DFT results

r2SCAN+U predicts that Na2MnSnO4 in P2/m has a modulus of rigidity of 62 GPa and a Young's modulus of 155 GPa.